First-principles data

crystal; space group; method; shear elastic modulus [GPa]; Young modulus [GPa]; measured
CuZnGaTe3; Cm; DFT (r2SCAN); 27; 69; -
ordered Hf0.5Zr0.5N; R-3m; DFT (r2SCAN); 160; 400; -
ordered Mg0.5Cd0.5Se; Pna21; r²SCAN+rVV10; 15; 42; -
Ti3Fe5P4; Pm; DFT (r2SCAN); 108; 267; -
Ca2SiO4; Imma; DFT (r2SCAN); 65; 168; Ca2SiO4 (phase not stated): Young's modulus = 140 GPa
Sr2Ga2S5; Pbca; r²SCAN+rVV10; 27; 68; -
Y2MnFeO6; P21/c; DFT (r2SCAN); 83; 218; -
Cu2GaS3; Cc; DFT (r2SCAN); 32; 85; -
B2AsP; I-42d; DFT (r2SCAN); 155; 349; -
U2NiGe2; C2/m; DFT (r2SCAN); 63; 156; -
Ta3Al2N; P4132; DFT (r2SCAN); 133; 333; -
Zr2Pd2Au; Cmcm; DFT (r2SCAN); 50; 134; -
Ta2W3Re2; I4/mmm; DFT (PBEsol); 145; 376; -
antiperovskite Mg3AsN; Pm-3m; r²SCAN+rVV10; 82; 192; -
ZnFe2(AsO4)2(OH)2; P21/c; r²SCAN+U; 51; 130; -
SrV2O6 (strontium metavanadate); Pnma; DFT (r2SCAN); 45; 116; -